Simulation summary

With DFT-r2SCAN, we obtain for orthorhombic VRu2 (Pnma) a ⟨γ⟩_Wulff of 2.88 J/m², a relative area of the most exposed facet family in the Wulff construction of 22 %, a flatness of the equilibrium crystal shape of 1.01, an elongation of the equilibrium crystal habit of 1.02, a sphericity of the Wulff shape of 0.96 and a 5 nm particle formation energy of 0.077 eV/atom.
With r2SCAN+rVV10, we obtain for ZnAs2O4 (P42/mbc) a ⟨γ⟩_Wulff of 0.49 J/m², a relative area of the most exposed facet family in the Wulff construction of 53 %, a flatness of the equilibrium crystal shape of 1, an elongation of the equilibrium crystal habit of 1.57, a sphericity of the Wulff shape of 0.88 and a 5 nm particle formation energy of -1.359 eV/atom.